Simulation summary

reaction Ru(CH2C(CH)CH2)(cymene)* → Ru(cymene)* + CH2C(CH)CH2* on Ru(0001), cymene: p-cymene
functional: rev-vdW-DF2
Ru-C distance in the transition state (breaking bond): 2.78 Å
magnitude of the transition state's imaginary frequency (rigid slab): 79 cm-1
net Bader charge on the adsorbate in the transition state: -0.39 e
zero-point correction to the forward barrier: -0.03 eV